## amorphous indium gallium zinc oxide with an atomic ratio of In:Ga:Zn = 3:1:1, In atom (with a share of the trapped electrons; neighbours O at 2.13, 2.13 and 2.49 Å; nearest metal In at 2.95 Å; 2.92 Å from the defect) at interstitial H (charge -1; as a hydroxyl; nearest metals In at 2.7 Å, In at 2.7 Å, In at 2.9 Å, In at 3.0 Å and Ga at 3.0 Å)
LAK on r2SCAN geometries results
remark: such values missed their lab check, which had only other elements; a learned potential made the glass; metals trap two of the electrons, and in HSE06 such forms are almost never as stable as charge +1
quadrupole coupling constant C_Q of ¹¹⁵In: 381 MHz
quadrupole asymmetry parameter η: 0.56

## InGaZnO4 (amorphous, low density, 5.24 g/cm³), In atom (bonded to 5 O at 2.05 to 2.20 Å), defect-free, quenched sample 4
HSE06 on r2SCAN geometries results
remark: such values missed their lab check, which had only other elements; a learned potential made the glass
quadrupole coupling constant C_Q of ¹¹⁵In: -163 MHz

## glassy In2O3, In atom (bonded to 6 O; 2.78 Å from the defect) at interstitial H (charge +1; as a hydroxyl; nearest metals In at 2.6 Å, In at 2.8 Å, In at 2.9 Å, In at 3.2 Å and In at 3.3 Å)
r2SCAN meta-GGA results
remark: such values missed their lab check, which had only other elements; a learned potential made the glass
quadrupole coupling constant C_Q of ¹¹⁵In: -222 MHz
quadrupole asymmetry parameter η: 0.20

## amorphous ternary oxide containing indium and gallium in a mole ratio of 1 to 1, In atom (bonded to 6 O; 3.88 Å from the defect) at an O vacancy holding two H (charge 0; as two H on metals; the missing O was bonded to 1 In and 2 Ga; nearest metals Ga at 1.8 Å, In at 2.1 Å, Ga at 2.9 Å, Ga at 3.0 Å and Ga at 3.3 Å)
HSE06 on r2SCAN geometries results
remark: such values missed their lab check, which had only other elements; a learned potential made the glass; includes a lasting rearrangement of the glass
quadrupole coupling constant C_Q of ¹¹⁵In: -255 MHz

## amorphous In-Ga-Zn oxide (In:Ga:Zn = 2:1:1), In atom (bonded to 6 O; 3.91 Å from the defect) at an O vacancy (charge 0; the missing O was bonded to 1 In, 1 Ga and 1 Zn; nearest metals Ga at 1.4 Å, In at 1.8 Å, Zn at 2.0 Å, In at 3.6 Å and In at 3.8 Å)
r2SCAN meta-GGA results
remark: such values missed their lab check, which had only other elements; a learned potential made the glass
quadrupole coupling constant C_Q of ¹¹⁵In: -108 MHz
quadrupole asymmetry parameter η: 0.88

## amorphous ternary oxide containing indium and gallium in a mole ratio of 2 to 1, In atom (bonded to 5 O; to 6 O without the defect; 2.43 Å from the defect) at an O vacancy (charge +2; the missing O was bonded to 1 In and 2 Ga; nearest metals Ga at 2.3 Å, Ga at 2.4 Å, In at 2.4 Å, Ga at 3.1 Å and Ga at 3.1 Å)
HSE06 on r2SCAN geometries results
remark: such values missed their lab check, which had only other elements; a learned potential made the glass; the structure isn't a minimum in HSE06; includes a lasting rearrangement of the glass
quadrupole coupling constant C_Q of ¹¹⁵In: 232 MHz

## amorphous indium gallium zinc oxide with an atomic ratio of In:Ga:Zn = 3:1:2, In atom (bonded to 6 O at 2.11 to 2.29 Å), defect-free, quenched sample 6
r2SCAN with semicore states results
remark: such values missed their lab check, which had only other elements; a learned potential made the glass
quadrupole coupling constant C_Q of ¹¹⁵In: -191 MHz

## amorphous ternary oxide containing indium and zinc in a mole ratio of 5 to 1, In atom (neighbours O at 2.05, 2.06, 2.13 and 2.14 Å; H at 1.92 Å; nearest metal Zn at 3.06 Å; 1.92 Å from the defect) at an O vacancy holding two H (charge +2; as one H on metal and a hydroxyl; the missing O was bonded to 3 In; nearest metals In at 2.1 Å, In at 2.1 Å, In at 2.3 Å, In at 3.4 Å and In at 3.6 Å)
LAK on r2SCAN geometries results
remark: such values missed their lab check, which had only other elements; a learned potential made the glass; includes a lasting rearrangement of the glass
quadrupole coupling constant C_Q of ¹¹⁵In: 114 MHz
quadrupole asymmetry parameter η: 0.77